First-principles data

| Formula | Symmetry | Functional | Reflectivity at 450 nm [%] | Reflectivity at 550 nm [%] | Reflectivity at 633 nm [%] | Reflectivity at 650 nm [%] |
|---|---|---|---|---|---|---|
| La5Cu4P4O4Cl2 | I4/mmm | r²SCAN | 37 | 36 | 28 | 28 |
| Rh4CuZn3 | I4/mmm | r²SCAN | 54 | 50 | 50 | 52 |
| MgZr5In4 | P4/mmm | r²SCAN | 47 | 46 | 47 | 47 |
| Y2Ni2Te | P-6m2 | r²SCAN | 40 | 39 | 40 | 40 |
| RuRh2Al3 | P4/mmm | r²SCAN | 42 | 45 | 46 | 47 |
| TiPdPt | Pnma | r²SCAN | 52 | 54 | 54 | 54 |
| Y2AuAs | Cmcm | r²SCAN | 40 | 40 | 35 | 35 |
| YPd5Ga2 | I4/mmm | r²SCAN | 52 | 47 | 49 | 49 |
| Pd4CuSb | C2/m | r²SCAN | 54 | 58 | 62 | 63 |
| TiTaW3 | Cm | r²SCAN | 52 | 55 | 57 | 58 |
| LaMg2Al | F-43m | r²SCAN | 71 | 65 | 58 | 56 |
| SrPd2As | Pnma | r²SCAN | 46 | 42 | 44 | 44 |